Computed values

With DFT-PBEsol, we obtain for tetragonal BaWO4 a polycrystalline shear modulus in the Voigt-Reuss-Hill approximation of 25.12 GPa, a Hill-averaged Young's modulus of 66.54 GPa, an elastic tensor component C11 of 98.10 GPa, an elastic tensor component C12 of 59.65 GPa, an elastic tensor component C13 of 44.13 GPa and an elastic tensor component C33 of 83.16 GPa. Calculations on TiTa2W8 [C2/m] with EAM (force field) yield a polycrystalline shear modulus in the Voigt-Reuss-Hill approximation of 123.3 GPa, a Hill-averaged Young's modulus of 318.4 GPa, a Poisson's ratio (Voigt–Reuss–Hill average) of 0.291, a polycrystalline P-wave velocity of 4.909 km/s, a polycrystalline transverse sound velocity of 2.665 km/s and a Debye temperature derived from elastic moduli of 348.8 K.